Calculated properties

With PBEsol+D3(BJ), we obtain for the V_S⁰ defect (next to 1 Mg and 3 Zn) in ordered Mg₀.₅Zn₀.₅S₀.₇₅Se₀.₂₅ (P3m1, #156) (32-atom cell, chemical potentials of the pure elements) (remark: doubtful: it includes the strain energy of another functional's geometry) an energy of formation of 4.34 eV. With PW91, we obtain for the Hᵢ⁰ defect in zinc-blende Si₀.₅Ge₀.₅ (54-site supercell) (remark: doubtful: the moment doesn't fit the electron count, so bands are partly filled on this k-mesh) a total spin moment per cell of 0.592 μB and a largest local magnetic moment (spin contribution) of 0.051 μB. Calculations on diamond cubic Si (Fd-3m) with HSE06 hybrid DFT yield a calculated band gap of 1.20 eV. Measurements on Si (Fd-3m) find a band gap of 1.12 eV (diamond, 300 K). Calculations on Pd₂InSb (P4/mmm, #123) with DFT (PBEsol) yield a lattice parameter along the a axis of 4.654 Å and a unit-cell parameter c of 3.341 Å. Calculations on a nanosheet of BiSbSeTe₂ (R3m, #160) (2 ML) with DFT-LDA (remark: doubtful) yield a conduction band minimum below the vacuum level of 4.53 eV. With r²SCAN+D3(BJ), we obtain for In2Ga4Se3S3 (Cm) a lattice parameter along the a axis of 19.55 Å, a lattice constant b of 3.743 Å, a unit-cell parameter c of 8.335 Å and a cell angle beta (conventional cell) of 104.7 degrees. With optB88-vdW, we obtain for the delafossite CuGaO₂ (112̄0) surface (8.9 Å thick layer) (remark: doubtful: it includes the strain energy of another functional's geometry) an E_surf of 1.20 J m⁻². Calculations on Ti substituting for Sc (site 1 of 3) in Sc5In2N7 (R-3m) (20% Ti) with DFT (PBE) yield a lattice parameter along the a axis of 3.205 Å, a unit-cell parameter c of 54.82 Å, a doped-site bond distance d_avg, averaged over the 6 nearest neighbours of 2.193 Å and a ΔV_atom/V_atom of -2.479 %.